First-principles data

Compound  Space group  Method  Result
AsBa₂Te₅  Cm  r2SCAN+rVV10  ρλ figure of merit along the worst transport axis 249 ×10⁻¹⁶ Ω m²
hafnium manganese phosphide (Hf₃Mn₄P₄)  Immm  r2SCAN meta-GGA  ρλ figure of merit along the worst transport axis 30.7 ×10⁻¹⁶ Ω m²
Nb-Ru-Ir compound Nb₂Ru₅Ir  Pbam  r2SCAN meta-GGA  ρλ figure of merit along the worst transport axis 7.16 ×10⁻¹⁶ Ω m²
As₄HfNi₃PdTi₂  Pm  r2SCAN meta-GGA  ρλ figure of merit along the worst transport axis 130 ×10⁻¹⁶ Ω m²
Ba-In-Al compound Ba₃In₂Al₂  C2/m  r2SCAN meta-GGA  ρλ figure of merit along the worst transport axis 149 ×10⁻¹⁶ Ω m²
lanthanum gold germanide (La₃Au₂Ge₄)  C2/m  r2SCAN meta-GGA  ρλ figure of merit along the worst transport axis 41.2 ×10⁻¹⁶ Ω m²
La-Ga-Sn compound La₂Ga₂Sn  Cmcm  r2SCAN meta-GGA  ρλ figure of merit along the worst transport axis 264 ×10⁻¹⁶ Ω m²
NbW6Mo  Cmmm  r2SCAN meta-GGA  ρλ figure of merit along the worst transport axis 9.89 ×10⁻¹⁶ Ω m²
Y2ScNiCu2Al3  Amm2  r2SCAN meta-GGA  ρλ figure of merit along the worst transport axis 18.8 ×10⁻¹⁶ Ω m²
Y-Ir compound Y₇Ir₃  P6₃mc  r2SCAN meta-GGA  ρλ figure of merit along the worst transport axis 81.9 ×10⁻¹⁶ Ω m²
strontium rhodium palladium antimonide (Sr₂RhPd₄Sb₃)  P4̄m2  r2SCAN meta-GGA  ρλ figure of merit along the worst transport axis 37.7 ×10⁻¹⁶ Ω m²
C₃Hf₂Si₃V₄  C2/c  r2SCAN meta-GGA  ρλ figure of merit along the worst transport axis 38.2 ×10⁻¹⁶ Ω m²
ZrMnSi  Pnma  r2SCAN meta-GGA  ρλ figure of merit along the worst transport axis 89.1 ×10⁻¹⁶ Ω m²
vanadium tungsten boride (V₂WB₆)  P6/mmm  r2SCAN meta-GGA  ρλ figure of merit along the worst transport axis 8.47 ×10⁻¹⁶ Ω m²
Y-Rh-In compound Y₂Rh₂In₃  C2/m  r2SCAN meta-GGA  ρλ figure of merit along the worst transport axis 22.9 ×10⁻¹⁶ Ω m²
Ba4BiSbN  I4mm  r2SCAN+rVV10  ρλ figure of merit along the worst transport axis 249 ×10⁻¹⁶ Ω m²; degree of spin polarization of the current -68 %
Ta12O29  C2/m  r2SCAN meta-GGA  ρλ figure of merit along the worst transport axis 129 ×10⁻¹⁶ Ω m²
cobalt germanide (Co₆Ge₅)  C2/m  r2SCAN meta-GGA  ρλ figure of merit along the worst transport axis 38.0 ×10⁻¹⁶ Ω m²; degree of spin polarization of the current -5 %
La3Ga2Si4  C2/m  r2SCAN meta-GGA  ρλ figure of merit along the worst transport axis 25.4 ×10⁻¹⁶ Ω m²
scandium gold germanide (ScAu₂Ge)  Cmcm  r2SCAN meta-GGA  ρλ figure of merit along the worst transport axis 29.7 ×10⁻¹⁶ Ω m²
Mg-Pd-Zn compound Mg₄Pd₅Zn  P4/mmm  r2SCAN meta-GGA  ρλ figure of merit along the worst transport axis 13.0 ×10⁻¹⁶ Ω m²
Ca-Pd-Bi compound CaPd₆Bi₄  P6̄m2  r2SCAN meta-GGA  ρλ figure of merit along the worst transport axis 20.1 ×10⁻¹⁶ Ω m²
Ti2CTe  P63/mmc  r2SCAN meta-GGA  ρλ figure of merit along the worst transport axis 26.1 ×10⁻¹⁶ Ω m²
Ca-Pt-In compound CaPtIn₃  Pnma  r2SCAN meta-GGA  ρλ figure of merit along the worst transport axis 59.9 ×10⁻¹⁶ Ω m²